First-principles data

| Compound | Space group | Case | Method | Remark | Result |
|---|---|---|---|---|---|
| bixbyite In2O3 | - | N dopant on an O site neighboring F in an interstitial position, charge -1, spin 1/2, about C1 symmetry, nucleus: In with 5 O at 2.14 to 2.29 Å and 1 N at 2.18 Å, 2.18 Å from the atom with the most spin | DFT-HSE06 | a lower, rearranged state exists; the sign means little, as η is near 1 | C_Q(¹¹⁵In) 87.7 MHz; η_Q 0.99 |
| InGaZnO4 | P2/m | Sn dopant on a Ga site neighboring F in an interstitial position, Ga and Zn ordered in rows, charge +1, spin 1/2, about Cs symmetry, nucleus: In with 6 O at 2.16 to 2.26 Å, 5.15 Å from the atom with the most spin | DD-PBE0 on HSE06 geometries | - | C_Q(¹¹⁵In) 209 MHz; spin density integrated over the atom's Voronoi cell -0.001 electrons |